First-principles data

RPBE gives the nitrogen-vacancy pair (N_Se–V_Se) in 2H-tungsten diselenide (2H polytype, experimental lattice parameters, -1 charge state, C1-symmetric) (remark: the ground state's spin is unsure) an average N–W bond length over 3 bonds to the defect N of 2.027 Å.